Simulation summary

| Crystal | Space group | Theory | Remark | Result |
|---|---|---|---|---|
| C8H10K2N2Zn | C2/c | r²SCAN+rVV10 | - | phonon cutoff frequency 3532 1/cm; zone-center wavenumber νLO of the highest longitudinal mode 3532 1/cm; phonon band center 949 1/cm; Debye temperature from the first moment of the phonon density of states 1820 K; largest phonon band gap 1346 1/cm; zero-point vibrational energy 176.4 meV per atom |
| sodium lithium carbonate | P-62m | DFT-r2SCAN | has imaginary modes | softest phonon mode frequency (negative if unstable) -58 1/cm; phonon cutoff frequency 1589 1/cm; zone-center wavenumber νLO of the highest longitudinal mode 1589 1/cm |